{"compound": "SiO2(101) (α-cristobalite, 4.9 single silanols/nm²)", "system": "band of the rock of CH2 bonded to two C (mixed with the Si-O stretch of OH bonded to Ir and Si; bend of CH bonded to two C and Ir; the 2nd highest in wavenumber of 5 such; one mode per cell) at the reacting site after the step O-H* + Ir(EtCp)(cod) → O-Ir(cod)* + EtCpH (cod = 1,5-cyclooctadiene), A_cell = 1.6 nm²", "method": "DFT-PBEsol", "remark": "such values missed their lab check in r2SCAN+rVV10; another conformer than in r2SCAN+rVV10; the product may have lower forms", "ω_harm [cm^-1]": 821}